compound & case & theory & remark & result \\
\hline
gas-phase reaction MoCl5(OEt) → MoCl5 + OEt & - & PBE0-D3(BJ) & not checked against measurements & bond dissociation enthalpy, ΔH_298 178.3 kJ/mol; molar reaction entropy Δ_rS_m at 298 K and 1 bar 193 J/(mol K) \\
gas-phase reaction In(OEt) → In + OEt & - & ωB97M(2)//PBE0-D3(BJ) & not checked against measurements; spin-orbit coupling is treated only roughly & bond dissociation enthalpy, ΔH_298 337.3 kJ/mol \\
gas-phase reaction GeCl2(thf) → GeCl2 + THF & thf: tetrahydrofuran & PBE0-D3(BJ) & not checked against measurements & bond dissociation enthalpy, ΔH_298 74.2 kJ/mol; molar reaction entropy Δ_rS_m at 298 K and 1 bar 165 J/(mol K) \\
gas-phase reaction Mg(acac)2(SMe2) → Mg(acac)2 + Me2S & acac: acetylacetonato & ωB97M-V//PBE0-D3(BJ) & not checked against measurements & bond dissociation enthalpy, ΔH_298 35.6 kJ/mol; reaction free energy at 298 K and 1 bar -8 kJ/mol; reaction free energy at 500 K and 1 bar -40 kJ/mol; reaction free energy at 700 K and 1 bar -72 kJ/mol \\
gas-phase reaction SnH2Me2 → SnHMe2 + H & - & CCSD(T)//PBE0-D3(BJ) & - & bond dissociation enthalpy, ΔH_298 322.3 kJ/mol \\
gas-phase reaction SnHBr3 → SnBr3 + H & - & ωB97M(2)//PBE0-D3(BJ) & - & bond dissociation enthalpy, ΔH_298 285.0 kJ/mol \\
gas-phase reaction BiH2Ph → BiH2 + Ph & - & PBE0-D3(BJ) & not checked against measurements & bond dissociation enthalpy, ΔH_298 236.1 kJ/mol; molar reaction entropy Δ_rS_m at 298 K and 1 bar 154 J/(mol K) \\
gas-phase reaction HfCl4(NH3) → HfCl4 + NH3 & - & r2SCAN-D4//PBE0-D3(BJ) & not checked against measurements & bond dissociation enthalpy, ΔH_298 92.0 kJ/mol \\
gas-phase reaction GaH2(SiMe3) → GaH2 + SiMe3 & - & ωB97M-V//PBE0-D3(BJ) & not checked against measurements & bond dissociation enthalpy, ΔH_298 289.1 kJ/mol; reaction free energy at 298 K and 1 bar 246 kJ/mol; reaction free energy at 500 K and 1 bar 215 kJ/mol; reaction free energy at 700 K and 1 bar 185 kJ/mol \\
the gas-phase reaction Hf(NMe2)3(OH) → Hf(NMe2)2(OH) + NMe2 & - & CCSD(T)//PBE0-D3(BJ) & not checked against measurements & bond dissociation enthalpy, ΔH_298 392.9 kJ/mol \\
gas-phase reaction Ge(NMe2)3(OH) → Ge(NMe2)3 + OH & - & r2SCAN-D4//PBE0-D3(BJ) & not checked against measurements & bond dissociation enthalpy, ΔH_298 396.9 kJ/mol \\
gas-phase reaction SnH3(OEt) → SnH3 + OEt & - & ωB97M-V//PBE0-D3(BJ) & not checked against measurements & bond dissociation enthalpy, ΔH_298 315.5 kJ/mol; reaction free energy at 298 K and 1 bar 265 kJ/mol; reaction free energy at 500 K and 1 bar 229 kJ/mol; reaction free energy at 700 K and 1 bar 194 kJ/mol \\
gas-phase reaction Mo(C4H6)(CO)4 → Mo(CO)4 + butadiene & C4H6: butadiene & CCSD(T)//PBE0-D3(BJ) & not checked against measurements & bond dissociation enthalpy, ΔH_298 217.3 kJ/mol \\
gas-phase reaction AsMe2(NEt2) → AsMe2 + NEt2 & - & r2SCAN-D4//PBE0-D3(BJ) & not checked against measurements & bond dissociation enthalpy, ΔH_298 205.4 kJ/mol \\
gas-phase reaction GeCl2(OiPr)2 → GeCl(OiPr)2 + Cl & - & ωB97M-V//PBE0-D3(BJ) & - & bond dissociation enthalpy, ΔH_298 391.3 kJ/mol; reaction free energy at 298 K and 1 bar 347 kJ/mol; reaction free energy at 500 K and 1 bar 317 kJ/mol; reaction free energy at 700 K and 1 bar 287 kJ/mol \\
the gas-phase reaction WCl5(C2H4) → WCl5 + C2H4 & - & ωB97M(2)//PBE0-D3(BJ) & this method missed its lab check; spin-orbit coupling is treated only roughly & bond dissociation enthalpy, ΔH_298 36.6 kJ/mol \\